## tetragonal strontium molybdenum tungsten oxide Sr₂MoWO₈ [I4̄m2]
rSCAN results
remark: doubtful: it includes the strain energy of another functional's geometry
ΔHf: -2.81 eV per atom

## tetragonal Zr-Pd compound Zr₃Pd₅ (110) [P4/mmm], 12.2 Å thick film
PBEsol results
average DOS within approximately ±0.2 eV of the Fermi level: 0.658 states/eV per atom

## monoclinic magnesium mercury telluride MgHg₂Te₃ (010) [Cc], 20.6 Å thick film
MS-B86bl results
CBM depth below vacuum: 4.21 eV

## tetragonal strontium lead selenide Sr₄PbSe₅ [I4/m]
PBEsol results
orientationally averaged effective hole mass (harmonic average): 0.360 mₑ
VRH shear modulus G: 28.01 GPa
Hill Young's modulus EH: 70.10 GPa
elastic stiffness c11: 100.7 GPa
elastic stiffness c12: 25.05 GPa